Simulation summary

We ran DFT-r2SCAN on the point defect Cr_i in HfZrO4 [P-1] (an ordered alloy) (remark: this charge state isn't settled) and found that its Q_Bader(Cr), q = 0 is 0.88 e and its Q_Bader(Cr), q = -1 is 0.82 e.